DFT results

| formula | symmetry | functional | hole mass (harmonic mean over directions) [m_e] |
|---|---|---|---|
| Cu2InAlTe4 | I-4 | optB88-vdW | 0.140 |
| ordered Hg₀.₂Zn₀.₈S₀.₈Te₀.₂ | R3m, #160 | r²SCAN | 0.294 |